Calculated properties

[r2SCAN] beta-iron monoboride, (210) facet: surface energy = 2.2 J/m2
[PBE0] HfSnO4 in P2/c: volume = 12 Å³/atom